DFT (LDA) predicts that AuSbS2 (No. 2) has a CBM effective mass of 0.36 mₑ. r2SCAN+SOC predicts that KZnSb (P-6m2) has a calculated min. direct gap of 0.822 eV. TASK gives Be_Sn in A15 SnTa3 (6.25% Be) (remark: doubtful: the k-mesh, or the interpolation on it, may be too coarse) a density of states within about 0.4 eV of the Fermi energy of 0.866 states/eV per atom. vdW-DF-cx predicts that the (100) surface of In4GaAsSb4 (I-4m2) (9.0 Å film) has an EA of 3.88 eV. DFT-r2SCAN predicts that neutral Va_O (next to 1 Cd, 1 Mg and 2 Zn) in Zn4CdMgO6 (No. 143) (36-atom cell, from the pure elements) has an E_form of 4.04 eV. DFT-r2SCAN gives the (11-20) face of YKO2 (No. 194) (3.4 Å film) a surface energy of 0.95 J/m². DFT-r2SCAN predicts that the (1 0 0) face of CuYbSb2 (No. 129) (12.9 Å film) has an average nearest-neighbour interatomic distance of 2.769 angstrom, a film thickness measured between the outermost atomic centers of 11.43 angstrom and a smallest interatomic separation of 2.502 angstrom. SevenNet-l3i5 (machine-learned potential) gives AuPtCa2 (No. 11) a wavenumber of the lowest-lying optical phonon at the Brillouin zone centre (negative if imaginary) of 44.43 cm⁻¹. WC gives Zn_Au (next to 3 Au and 4 In) in Bi3In4Au3 (No. 156) (1 in 9) a density of states within about 0.4 eV of the Fermi energy of 0.414 states/eV per atom. rev-vdW-DF2 gives a thin (10-10)-oriented layer of Pt2Nb3Ti4 (about 8 Å thick (on the ordered crystal's own axes)) a density of states within about 0.2 eV of the Fermi energy of 0.923 states/eV per atom. rMS-RPBEl gives a neutral Ga-on-Mg antisite in Ba2Mg2Ga (C2/c) (40-atom cell) a density of states within about 0.4 eV of the Fermi energy of 0.649 states/eV per atom. DFT (LDA) gives the (0 1 0) face of Tl5F3Br2 (No. 12) (8.6 Å film) an IP of 5.66 eV.